DFT results

LiCu₃Sn₂O₆ (space group C2/m) by DFT-r2SCAN => net magnetic moment μ 0.0 μB/atom
Zr₇RhIn₂ (space group P4/mmm) by DFT-r2SCAN => net magnetic moment μ 0.0 μB/atom
CsTi₂W₈Si₂₀N₄₀ (space group Pm) by DFT-r2SCAN (remark: the magnetic order is undecided) => net magnetic moment μ 0.0 μB/atom
MgWN₂ (space group R3m) by DFT-r2SCAN => net magnetic moment μ 0.0 μB/atom
PbIn₆Hf(BO₃)₈ (space group R3̄) by DFT-r2SCAN => net magnetic moment μ 0.0 μB/atom
RbNaCa2I6 (space group R-3) by r2SCAN+rVV10 => net magnetic moment μ 0.0 μB/atom
gallium trichloride (GaCl₃) (space group C2/m) by optB86b-vdW => net magnetic moment μ 0.0 μB/atom
HgIn₂(P₂S₆)₂ (space group P2) by r2SCAN+rVV10 => net magnetic moment μ 0.0 μB/atom
MnAs2O6 (space group P63/mcm) by DFT-r2SCAN => net magnetic moment μ 0.0 μB/atom
BiW2O7 (space group P2/c) by DFT-r2SCAN => net magnetic moment μ 0.0 μB/atom
BaMoS₄ (space group C2/m) by vdW-DF3-opt2 => net magnetic moment μ 0.0 μB/atom
TlYSe₂ (space group P6₃/mmc) by HSE06+D3 => net magnetic moment μ 0.0 μB/atom
CsAsS3 (space group P21) by r2SCAN+rVV10 => net magnetic moment μ 0.0 μB/atom
Ra₇Ba₂₅O₃₂ (space group Pm3̄m) by DFT (LDA) => net magnetic moment μ 0.0 μB/atom
Ba₃Al₁₂S₂₀ (space group Pm) by DFT-r2SCAN => net magnetic moment μ 0.0 μB/atom
Ba2Pt2Al (space group Immm) by DFT-r2SCAN => net magnetic moment μ 0.0 μB/atom
InGa₃Sb₃As (space group P3m1) by r2SCAN+rVV10 => net magnetic moment μ 0.0 μB/atom
AgGaTeS (space group Cc) by r2SCAN+rVV10 => net magnetic moment μ 0.0 μB/atom
Mg2Ge3O8 (space group P4332) by DFT-HSE06 => net magnetic moment μ 0.0 μB/atom
NiAlO₂ (space group R3̄m) by DFT (LDA) => net magnetic moment μ 0.0 μB/atom
Li₁₂Ni₉Al₂₆Si (space group P3̄m1) by BEEF-vdW => net magnetic moment μ 0.0 μB/atom
chromium diphosphide (CrP₂) (space group C2/m) by DFT-r2SCAN => net magnetic moment μ 0.0 μB/atom
LiTiO₂ (space group Fd3̄m) by DFT-r2SCAN => net magnetic moment μ 0.0 μB/atom
NaCrF₆ (space group P1̄) by r2SCAN+U+rVV10 (remark: the magnetic order is undecided) => net magnetic moment μ 0.1 μB/atom